Computed values

* t-phase Hf₀.₅Zr₀.₅O₂ (space group P42/nmc) with 6.25 cation% Lu and 6.25 cation% Ta, stress-free, one quasi-random Hf14Zr14Lu2Ta2O64 cell: LDA (remark: not checked against measurements) shortest edge length of the pseudo-cubic unit cell 5.020 Å, intermediate pseudocubic lattice parameter 5.032 Å, longest edge of the pseudocubic cell 5.102 Å
* P21/c ZrO₂ with 6.25% of the cations replaced by Sc, charge-balanced by O vacancies at 1.56% site concentration, clamped to the polar phase's (001) plane at -1% biaxial strain, in its own lowest orientation, one quasi-random Zr30Sc2O63 cell: LDA (remark: not checked against measurements) shortest edge length of the pseudo-cubic unit cell 4.965 Å, intermediate pseudocubic lattice parameter 5.149 Å, longest edge of the pseudocubic cell 5.284 Å
* polar o-Hf₀.₅Zr₀.₅O₂ with 6.25% of the cations replaced by Ce, clamped to the polar phase's (111) plane at -2% biaxial strain, in its own lowest orientation, one quasi-random Hf15Zr15Ce2O64 cell: r²SCAN (remark: not checked against measurements) shortest edge length of the pseudo-cubic unit cell 5.057 Å, intermediate pseudocubic lattice parameter 5.075 Å, longest edge of the pseudocubic cell 5.233 Å
* ZrO₂ in the monoclinic P21/c phase with cation-site fractions of 6.25% Al and 6.25% Y and a compensating O-site vacancy fraction of 3.12%, stress-free, one quasi-random Zr28Al2Y2O62 cell: GGA-PBEsol (remark: not checked against measurements) shortest edge length of the pseudo-cubic unit cell 5.156 Å, intermediate pseudocubic lattice parameter 5.192 Å, longest edge of the pseudocubic cell 5.293 Å
* t-phase ZrO₂ (P42/nmc) doped with 6.25% La (cation-site basis) and 3.12% F (anion-site basis), stress-free, one quasi-random Zr30La2O62F2 cell: LDA (remark: not checked against measurements) shortest edge length of the pseudo-cubic unit cell 5.067 Å, intermediate pseudocubic lattice parameter 5.089 Å, longest edge of the pseudocubic cell 5.143 Å
* Cd-doped, O-deficient tetragonal ZrO₂ (P42/nmc) with Cd on 3.12% of cation sites and compensating vacancies on 1.56% of O sites, stress-free, one quasi-random Zr31CdO63 cell: HSE (remark: not checked against measurements) shortest edge length of the pseudo-cubic unit cell 5.083 Å, intermediate pseudocubic lattice parameter 5.083 Å, longest edge of the pseudocubic cell 5.196 Å
* monoclinic (P21/c) ZrO2 with Sr on 3.12% of the cation sites and compensating vacancies on 1.56% of the O sites, clamped to the polar phase's (001) plane at -1% biaxial strain, in its own lowest orientation, one quasi-random Zr31SrO63 cell: GGA-PBEsol (remark: not checked against measurements) shortest edge length of the pseudo-cubic unit cell 5.005 Å, intermediate pseudocubic lattice parameter 5.214 Å, longest edge of the pseudocubic cell 5.339 Å
* antipolar orthorhombic (Pbca) Hf0.5Zr0.5O2 with Gd on 6.25% of the cation sites and compensating vacancies on 1.56% of the O sites, clamped to the polar phase's (111) plane at +1% biaxial strain, in its own lowest orientation, one quasi-random Hf15Zr15Gd2O63 cell: LDA (remark: not checked against measurements) shortest edge length of the pseudo-cubic unit cell 5.015 Å, intermediate pseudocubic lattice parameter 5.065 Å, longest edge of the pseudocubic cell 5.225 Å
* monoclinic (P21/c) ZrO2 with Er on 6.25% of the cation sites and compensating vacancies on 1.56% of the O sites, clamped to the polar phase's (001) plane at -2% biaxial strain, in its own lowest orientation, one quasi-random Zr30Er2O63 cell: GGA-PBEsol (remark: not checked against measurements) shortest edge length of the pseudo-cubic unit cell 4.963 Å, intermediate pseudocubic lattice parameter 5.159 Å, longest edge of the pseudocubic cell 5.399 Å
* HfO₂ in space group Pca2₁ (No. 29), clamped to the polar phase's (001) plane at 0% biaxial strain, in its own lowest orientation: LDA (remark: not checked against measurements) shortest edge length of the pseudo-cubic unit cell 4.977 Å, intermediate pseudocubic lattice parameter 4.997 Å, longest edge of the pseudocubic cell 5.182 Å
* Ba-doped, O-deficient tetragonal Hf₀.₅Zr₀.₅O₂ (P42/nmc) with Ba on 3.12% of cation sites and compensating vacancies on 1.56% of O sites, clamped to the polar phase's (111) plane at 0% biaxial strain, in its own lowest orientation, one quasi-random Zr16Hf15BaO63 cell: r2SCAN+rVV10 (remark: not checked against measurements; the tetragonal cell is distorted, and is tetragonal only on average) shortest edge length of the pseudo-cubic unit cell 5.107 Å, intermediate pseudocubic lattice parameter 5.134 Å, longest edge of the pseudocubic cell 5.154 Å
* Ba-Nb co-doped m-HfO₂ (P21/c), 3.12 cat% Ba and 6.25 cat% Nb, stress-free, one quasi-random Hf29Nb2BaO64 cell: GGA-PBEsol (remark: not checked against measurements) shortest edge length of the pseudo-cubic unit cell 5.113 Å, intermediate pseudocubic lattice parameter 5.194 Å, longest edge of the pseudocubic cell 5.272 Å
* Ga-doped polar orthorhombic Hf₀.₅Zr₀.₅O₂ (Pca2₁) with Ga on 6.25% of cation sites and charge-compensating vacancies on 1.56% of O sites, clamped to the polar phase's (001) plane at -3% biaxial strain, in its own lowest orientation, one quasi-random Hf15Zr15Ga2O63 cell: r²SCAN (remark: not checked against measurements) shortest edge length of the pseudo-cubic unit cell 4.887 Å, intermediate pseudocubic lattice parameter 5.106 Å, longest edge of the pseudocubic cell 5.318 Å
* yttrium-doped ZrO₂, antipolar orthorhombic phase (Pbca), 6.25% of cation sites doped, 1.56% of oxygen sites vacant as compensation, clamped to the polar phase's (111) plane at +1% biaxial strain, in its own lowest orientation, one quasi-random Zr30Y2O63 cell: GGA-PBEsol (remark: not checked against measurements) shortest edge length of the pseudo-cubic unit cell 5.066 Å, intermediate pseudocubic lattice parameter 5.120 Å, longest edge of the pseudocubic cell 5.275 Å
* Ca-doped polar orthorhombic ZrO₂ (Pca2₁) with Ca on 3.12% of cation sites and charge-compensating vacancies on 1.56% of O sites, clamped to the polar phase's (111) plane at -1% biaxial strain, in its own lowest orientation, one quasi-random Zr31CaO63 cell: r2SCAN+rVV10 (remark: not checked against measurements) shortest edge length of the pseudo-cubic unit cell 5.049 Å, intermediate pseudocubic lattice parameter 5.087 Å, longest edge of the pseudocubic cell 5.250 Å
* gadolinium-doped ZrO₂, antipolar orthorhombic phase (Pbca), 6.25% of cation sites doped, 1.56% of oxygen sites vacant as compensation, clamped to the polar phase's (001) plane at -3% biaxial strain, in its own lowest orientation, one quasi-random Zr30Gd2O63 cell: LDA (remark: not checked against measurements) shortest edge length of the pseudo-cubic unit cell 4.891 Å, intermediate pseudocubic lattice parameter 5.059 Å, longest edge of the pseudocubic cell 5.277 Å